Calculated properties

formula & symmetry & case & method & volume [Å³ per atom] \\
\hline
RhAuCd₂In₂ & #123 & periodic 2/2 multilayer & HSE06 & 22 \\
Zr2CN & P4/mmm & 1 + 1 superlattice & HSE06 & 12 \\